Computed values

La2Ni2Pd2Zn3Ge3 [P-3m1] by GGA-PBE (remark: doubtful: it includes the strain energy of another functional's geometry) → mixing enthalpy with respect to P6/mmm La2Pd4Zn3Ge3 and P6/mmm La2Ni4Zn3Ge3 20.13 meV per atom
orthorhombic strontium copper iron oxide SrCuFeO3 [Amm2] by MACE-MPA-0 (machine-learned potential) → G_H 29.88 GPa, Young's modulus E in the Hill approximation 80.09 GPa
rhombohedral CrBr3, 2D slab, 2 layers by LDA → VBM depth below vacuum 6.25 eV
monoclinic zirconium tin telluride ZrSnTe4 [P2/m], 2D slab, 2 layers by LDA → E_vac − E_F 5.44 eV
rhombohedral Mg2AsBr [R3m], neutral Mg vacancy (3-fold site), 28-atom cell by HSE06+D3(BJ) (remark: doubtful: the moment doesn't fit the electron count, so bands are partly filled on this k-mesh) → net spin magnetisation per cell 0.503 μ_B, maximum local spin moment 0.069 μ_B
IrCu [R-3m] by GGA-PBEsol → ΔE_f 0.11 eV per atom
orthorhombic Sb2S3 [Pnma] by LDA → ΔE_f -0.34 eV per atom [experimental value: formation enthalpy -36 kcal/mol (298 K)]
trigonal HfZr2CN2(10-10) surface [P-3m1], 5.6 Å film by GGA-PBEsol → γ_surf 3.00 J m-2
orthorhombic Mn4Pt5Ni7 intermetallic [Cmm2] by r²SCAN (remark: doubtful) → total magnetic moment per atom 1.36 Bohr magnetons per atom
tetragonal ordered Ge0.5Si0.5C(110) surface [I-42d], 11.1 Å film, hydrogen-capped by GGA-PBE → E_vac − E_CBM 2.74 eV
SnCdTe2 [R-3m], (11-20) surface, 6.7 Å film by GGA-PBE → γ_surf 0.33 J m-2
B3P2N, sheet by GGA-PBEsol → mean 2D Young's modulus 163.6 N/m